Calculated properties

With DFT (PBEsol), we obtain for monoclinic Zr3Ti4NbN8 (space group No. 6) (remark: doubtful: it includes the strain energy of another functional's geometry) an E_f of -1.80 eV/atom.

With rVV10, we obtain for AlBP2 (space group P-6m2) a lattice parameter a of 3.653 angstrom, a lattice parameter c of 7.535 angstrom, a density of 1.902 g/cm^3, a nearest-neighbor distance averaged over all atoms of 2.109 angstrom and an average distance from P to its 3 nearest neighbors of 2.109 angstrom.

With SevenNet-l3i5 (machine-learned potential), we obtain for monoclinic Ca2ZrTiO6 (space group No. 12) a G_VRH of 81.74 GPa, a polycrystalline Young's modulus (Hill) of 209.8 GPa, a highest zone-center phonon frequency of the computed cell of 775.9 cm^-1, a Poisson's ratio νH in the Hill approximation of 0.283, a vL (polycrystal) of 8.038 km s⁻¹ and an aggregate shear-wave velocity VS of 4.421 km s⁻¹.

With HSE06@PBE, we obtain for the (11-20) surface plane of norsethite BaMgC2O6 (space group No. 166) (thickness t = 7.5 Å) a computed smallest valence-to-conduction band gap at the same k-point of 5.738 eV.

Calculations on a neutral N vacancy in TaNb2N3 (space group P-62m) (36-atom cell, from the pure elements) with DFT (PBEsol) yield a defect formation enthalpy ΔHf of 4.92 eV.

With DFT (PBE), we obtain for the (010) surface plane of monoclinic CdMg3O4 (space group No. 8) (thickness t = 5.1 Å) a nearest-neighbor distance averaged over all atoms of 1.962 angstrom, a film thickness t from the outermost nuclear positions of 3.624 angstrom and a shortest interatomic distance of 1.904 angstrom.

With DFT (PBEsol), we obtain for Cu2InAlO4 (space group R-3m) (remark: doubtful) a harmonic mean of the directional hole effective masses of 2.255 mₑ.

With DFT (PBEsol), we obtain for a neutral Al-site vacancy (site 1 of 5) in tetragonal Co2PtCu2Al5 (space group No. 99) (cell size N_atoms = 40) an average outward breathing displacement of the defect's nearest neighbours of -0.067 angstrom and a max. displacement of host atoms of 0.211 angstrom.

Calculations on Mn incorporated on the Si sublattice (next to 1 Ge and 3 Si) in rhombohedral SiGe (space group No. 160) (+2.4% (0001) biaxial strain ({111} of the parent cubic lattice), 12.5% Mn-doped) with DFT (PBEsol) yield a total magnetization of the cell of 2.937 μB and a maximum local spin moment of 2.938 μB.

With PBE+D3(BJ), we obtain for a neutral Li interstitial defect in monoclinic SnSi4C3Ge2 (space group No. 8) (cell size N_atoms = 30) a DOS near EF (about ±0.4 eV) of 0.197 states/eV per atom.

With DFT (PBEsol), we obtain for the (110) surface of CuAl3 (space group P4/mmm) (5.9 Å film) a nearest-neighbor distance averaged over all atoms of 2.623 angstrom, a film thickness t from the outermost nuclear positions of 4.192 angstrom and a shortest interatomic distance of 2.500 angstrom.

Calculations on the (100) surface plane of theta-Al2O3 (thickness t = 11.5 Å) with PBE+D3(BJ) yield an ionization potential of 7.14 eV.

Calculations on a neutral Si-site vacancy (site 2 of 2) in monoclinic Si2GeN4 (space group No. 11) (cell size N_atoms = 42) with PBE+D3(BJ) yield a total magnetization of the cell of 3.991 μB and a maximum local spin moment of 0.717 μB.

With r2SCAN meta-GGA, we obtain for the (100) surface of HfZrS4 (space group I-4m2) (5.1 Å film) a nearest-neighbor distance averaged over all atoms of 2.415 angstrom, a film thickness t from the outermost nuclear positions of 2.942 angstrom and a shortest interatomic distance of 2.340 angstrom.

With DFT (PBE), we obtain for Hf3Zr2N5 (space group R-3m) a DOS near EF (about ±0.4 eV) of 0.315 states/eV per atom.

Calculations on a 2D sheet of orthorhombic MgSn3O4 (space group No. 25) (1-layer slab) with HSE06 hybrid DFT yield a computed smallest valence-to-conduction band gap at the same k-point of 3.586 eV.